Q: What does DFT (PBEsol) give for gallium selenide (I4/mcm, #140)?
A: The min. optical phonon freq. at Γ (imag. as negative) is -56.00 cm-1.

Task: estimate the DFT (r2SCAN) result for yavapaiite-type BaSnP2O8.
Answer: min. optical phonon freq. at Γ (imag. as negative) 54.57 cm-1, average high-frequency dielectric constant 2.782 and zero-frequency electronic refractive index (directional average) 1.668

Task: estimate the PET-OMAD-S (machine-learned potential) result for Ge11C (Cm, #8).
Answer: min. optical phonon freq. at Γ (imag. as negative) 50.36 cm-1

Task: estimate the MACE-MPA-0 (machine-learned potential) result for a sheet of WSeTe (+4.5% biaxial strain in its plane).
Answer: min. optical phonon freq. at Γ (imag. as negative) 123.0 cm-1

Q: What does DFT (r2SCAN) give for Mg2Sb (Fm-3m, #225)?
A: The min. optical phonon freq. at Γ (imag. as negative) is 168.4 cm-1.

Q: What does SevenNet-0+D3(BJ) (machine-learned potential) give for La4AgGaO8 (C2/m, #12)?
A: The min. optical phonon freq. at Γ (imag. as negative) is -89.89 cm-1.

Task: estimate the DFT (PBEsol) result for CsMgBiH6 (P3m1, #156).
Answer: min. optical phonon freq. at Γ (imag. as negative) -160.7 cm-1, average high-frequency dielectric constant 3.873, zero-frequency electronic refractive index (directional average) 1.968 and birefringence (ne − no) -0.091

Task: estimate the DFT (r2SCAN) result for α-gallium nitride.
Answer: min. optical phonon freq. at Γ (imag. as negative) 136.9 cm-1